First-principles data

- molybdenum [Im-3m], [0-11] step (for a miscut toward (100)) on the (211) surface, unreconstructed monolayer-high step modeled by a (311) vicinal slab with 7.2 Å terraces, at the Mo site having 7 neighbors within a radius of 3.25 Å: DFT-PBEsol outward displacement from the bulk position normal to the vicinal surface -0.22 angstrom, average bond length change relative to bulk -3.7 %, occupied d-band center relative to the Fermi level -2.07 eV
- NaCl [Fm-3m], (100) surface, 16.8 Å slab, relaxed in the 1×1 cell, cut between atomic planes 2.80 Å apart, with Na and Cl outermost on both sides, for the outermost Cl atom: DFT-r2SCAN atomic displacement along the outward surface normal from the bulk-truncated position 0.05 angstrom, lateral displacement relative to the bulk-terminated position 0.00 angstrom, net Bader charge -0.88 e, d_min(Cl-Na) 2.8 angstrom
- iridium [Fm-3m], type A step (close-packed edge, {100}-type riser) between (111) terraces, unreconstructed monolayer-high step modeled by a (112) vicinal slab with 6.3 Å terraces, at the Ir site having 7 neighbors within a radius of 3.25 Å: DFT-PBEsol outward displacement from the bulk position normal to the vicinal surface -0.16 angstrom, average bond length change relative to bulk -2.3 %, occupied d-band center relative to the Fermi level -2.85 eV
- titanium dioxide(110) [P42/mnm], structure type: rutile, slab thickness: 16.3 Å, surface cell: 1×1 (relaxed), atomic plane spacing at cut: 0.71 Å, termination: O (both sides), atom: Ti, depth below outermost atom: 1.06 Å: DFT-r2SCAN (remark: may depend on the slab's thickness) atomic displacement along the outward surface normal from the bulk-truncated position 0.19 angstrom, lateral displacement relative to the bulk-terminated position 0.01 angstrom, net Bader charge 2.33 e, d_min(Ti-O) 1.819 angstrom
- lead sulfide(100) [Fm-3m], Pb atom nearest the vacuum, 17.9 Å slab cut between atomic layers separated by 2.99 Å, top and bottom both ending in Pb and S, positions optimized in the 1×1 cell: DFT-r2SCAN (remark: may depend on the slab's thickness) atomic displacement along the outward surface normal from the bulk-truncated position -0.01 angstrom, lateral displacement relative to the bulk-terminated position 0.00 angstrom, net Bader charge 1.05 e, d_min(Pb-S) 2.753 angstrom
- ruthenium aluminide [Pm-3m], ledge along [011] on the (100) surface terminated by the Al layer, most stable PBEsol step-edge termination at mid-range chemical potentials (least coordinated atom: Al, CN 6), stoichiometric, without reconstruction, 1 layer high, derived from the (5 -1 1) vicinal face with 10.5 Å terraces, atom considered: Al with CN 13 at cutoff radius 3.09 Å: DFT-PBEsol outward displacement from the bulk position normal to the vicinal surface -0.07 angstrom, average bond length change relative to bulk -1.2 %
- cobalt disilicide(111) [Fm-3m], fluorite-type structure, 15.3 Å slab, relaxed in the 1×1 cell, cut between atomic planes 1.53 Å apart, with Si outermost on both sides, for the Co atom 0.65 Å below the outermost atom: DFT-r2SCAN atomic displacement along the outward surface normal from the bulk-truncated position 0.00 angstrom, lateral displacement relative to the bulk-terminated position 0.00 angstrom, net Bader charge -1.09 e, d_min(Co-Si) 2.263 angstrom
- Cu [Fm-3m], step along [1-10] on the (110) surface, unreconstructed, one layer high, from the vicinal (3 3 -1) surface with terraces 5.3 Å wide, for the Cu atom with 11 neighbours within 3.03 Å: DFT-PBEsol outward displacement from the bulk position normal to the vicinal surface 0.02 angstrom, average bond length change relative to bulk -0.3 %, occupied d-band center relative to the Fermi level -2.82 eV
- molybdenum disilicide, [3-31] step on the (110) surface, C11b structure, unreconstructed, one layer high, from the vicinal (3 2 -3) surface with terraces 5.6 Å wide, for the Mo atom with 6 neighbours within 3.13 Å: DFT-PBEsol outward displacement from the bulk position normal to the vicinal surface -0.13 angstrom, average bond length change relative to bulk -3.4 %, occupied d-band center relative to the Fermi level -2.20 eV
- aluminum nitride(01-12) [P63mc], wurtzite structure, 18.3 Å slab, relaxed in the 1×1 cell, a corrugated cut whose sides interlock by 0.61 Å, with N outermost on both sides, on one of the slab's two faces, for the N atom 1.67 Å below the outermost atom: DFT-r2SCAN (remark: may depend on the slab's thickness) atomic displacement along the outward surface normal from the bulk-truncated position 0.06 angstrom, lateral displacement relative to the bulk-terminated position 0.02 angstrom, net Bader charge -2.43 e, d_min(N-Al) 1.879 angstrom, on-site magnetic moment m 0.03 Bohr magnetons
- ruthenium [P63/mmc], step kink (close-packed steps, A/B alternating) on the (0001) surface, unreconstructed kinked (-1 4 -3 25) surface with 8.3 Å terraces and a kink every 9.4 Å, A/B step average, mean over Ru sites with CN = 6 (r_cut = 3.15 Å): DFT-PBEsol outward displacement from the bulk position normal to the vicinal surface -0.17 angstrom, average bond length change relative to bulk -3.2 %, occupied d-band center relative to the Fermi level -2.45 eV
- tungsten disilicide, [001] step on the (110) surface, C11b structure, unreconstructed, one layer high, from the vicinal (530) surface with terraces 9.1 Å wide, for the W atom with 6 neighbours within 3.13 Å: DFT-PBEsol outward displacement from the bulk position normal to the vicinal surface -0.18 angstrom, average bond length change relative to bulk -3.4 %, occupied d-band center relative to the Fermi level -2.21 eV
- nickel monoaluminide(100) [Pm-3m], outermost Al atom on the Al-terminated side of a relaxed Ni/Al-terminated slab, 17.2 Å thick, 1×1 surface cell, interlayer spacing 1.43 Å at the cut: DFT-r2SCAN (remark: r2SCAN probably overstates the clean faces' magnetism) atomic displacement along the outward surface normal from the bulk-truncated position -0.06 angstrom, lateral displacement relative to the bulk-terminated position 0.00 angstrom, net Bader charge 1.27 e, d_min(Al-Ni) 2.412 angstrom
- lead telluride(110) [Fm-3m], 16.2 Å slab, relaxed in the 1×1 cell, cut between atomic planes 2.31 Å apart, with Pb and Te outermost on both sides, on one of the slab's two faces, for the outermost Te atom: DFT-r2SCAN atomic displacement along the outward surface normal from the bulk-truncated position 0.06 angstrom, lateral displacement relative to the bulk-terminated position 0.01 angstrom, net Bader charge -0.72 e, d_min(Te-Pb) 3.066 angstrom
- calcium fluoride(211) [Fm-3m], C1 fluorite lattice cleaved at a 1.11 Å interlayer gap, 15.5 Å slab relaxed with 1×1 in-plane periodicity, Ca and F in the outer layer of each face, for Ca located 0.92 Å below the highest surface atom: DFT-r2SCAN (remark: may depend on the slab's thickness) atomic displacement along the outward surface normal from the bulk-truncated position 0.12 angstrom, lateral displacement relative to the bulk-terminated position 0.27 angstrom, net Bader charge 1.69 e, d_min(Ca-F) 2.216 angstrom
- tantalum carbide(111) [Fm-3m], slab thickness 15.5 Å, surface cell 1×1, ions relaxed, plane spacing d = 1.29 Å at the cut, as-cut terminations C and Ta, C side, C atom at depth 2.45 Å (outermost atom at 0): DFT-r2SCAN atomic displacement along the outward surface normal from the bulk-truncated position -0.07 angstrom, lateral displacement relative to the bulk-terminated position 0.00 angstrom, net Bader charge -1.84 e, d_min(C-Ta) 2.159 angstrom
- silicon nitride(10-11) [P63/m], β-Si3N4-type structure, 15.9 Å slab, relaxed in the 1×1 cell, cut between atomic planes 0.26 Å apart, with N outermost on both sides, for the Si atom 0.59 Å below the outermost atom: DFT-r2SCAN (remark: may depend on the slab's thickness) atomic displacement along the outward surface normal from the bulk-truncated position -0.30 angstrom, lateral displacement relative to the bulk-terminated position 0.09 angstrom, net Bader charge 2.92 e, d_min(Si-N) 1.605 angstrom
- titanium(0001) [P63/mmc], Ti atom 2.19 Å beneath the top atom of a relaxed 1×1 slab, 18.6 Å thick, cleaved across a 2.32 Å interlayer gap: DFT-r2SCAN (remark: in r2SCAN the structure is unstable, or nearly so, even before it's strained; r2SCAN probably overstates the clean faces' magnetism) atomic displacement along the outward surface normal from the bulk-truncated position 0.06 angstrom, lateral displacement relative to the bulk-terminated position 0.00 angstrom, net Bader charge 0.17 e, nearest-neighbour Ti-Ti distance 2.772 angstrom, on-site magnetic moment m 0.22 Bohr magnetons
- aluminum [Fm-3m], [011] step on the (100) surface, vicinal (11 -1 1), 15.6 Å terraces, step height 1 ML, no reconstruction, avg. over Al sites with CN = 8 for r_cut = 3.41 Å: DFT-PBEsol outward displacement from the bulk position normal to the vicinal surface -0.01 angstrom, average bond length change relative to bulk 0.1 %
- niobium trialuminide(110) [I4/mmm], D022 structure, 16.3 Å slab, relaxed in the 1×1 cell, cut between atomic planes 1.35 Å apart, with Al outermost on one side and Nb and Al on the other, on the side cut with Al outermost, for the Al atom 1.03 Å below the outermost atom: DFT-r2SCAN (remark: r2SCAN probably overstates the clean faces' magnetism) atomic displacement along the outward surface normal from the bulk-truncated position 0.21 angstrom, lateral displacement relative to the bulk-terminated position 0.01 angstrom, net Bader charge 0.30 e, d_min(Al-Nb) 2.717 angstrom
- titanium trialuminide(001) [I4/mmm], D022 structure, 17.1 Å slab, relaxed in the 1×1 cell, cut between atomic planes 2.14 Å apart, with Al outermost on one side and Ti and Al on the other, on the side cut with Al outermost, for the outermost Al atom: DFT-r2SCAN (remark: r2SCAN probably overstates the clean faces' magnetism) atomic displacement along the outward surface normal from the bulk-truncated position -0.15 angstrom, lateral displacement relative to the bulk-terminated position 0.00 angstrom, net Bader charge -0.17 e, nearest-neighbour Al-Al distance 2.702 angstrom
- titanium disilicide(001) [Fddd], C54 structure, axes b < a < c, 17.0 Å slab, relaxed in the 1×1 cell, cut between atomic planes 2.13 Å apart, with Ti and Si outermost on both sides, for the Ti atom 2.09 Å below the outermost atom: DFT-r2SCAN atomic displacement along the outward surface normal from the bulk-truncated position 0.03 angstrom, lateral displacement relative to the bulk-terminated position 0.00 angstrom, net Bader charge 1.22 e, d_min(Ti-Si) 2.558 angstrom
- barium titanate(100) [P4mm], tetragonal perovskite structure, 15.9 Å slab, relaxed in the 1×1 cell, cut between atomic planes 1.99 Å apart, with Ti and O outermost on one side and Ba and O on the other, on the side cut with Ti and O outermost, for the O atom 2.02 Å below the outermost atom: DFT-r2SCAN (remark: in r2SCAN the structure is unstable, or nearly so, even before it's strained; may depend on the slab's thickness) atomic displacement along the outward surface normal from the bulk-truncated position 0.01 angstrom, lateral displacement relative to the bulk-terminated position 0.03 angstrom, net Bader charge -1.27 e, d_min(O-Ti) 1.867 angstrom
- magnesium oxide(311) [Fm-3m], Mg termination, O site 1.81 Å deeper than the outermost atom, 16.4 Å slab with O-terminated back face, cleaved at a 0.63 Å interplanar gap, geometry optimized with 1×1 periodicity: DFT-r2SCAN (remark: may depend on the slab's thickness) atomic displacement along the outward surface normal from the bulk-truncated position 0.10 angstrom, lateral displacement relative to the bulk-terminated position 0.02 angstrom, net Bader charge -1.74 e, d_min(O-Mg) 2.081 angstrom, on-site magnetic moment m 0.00 Bohr magnetons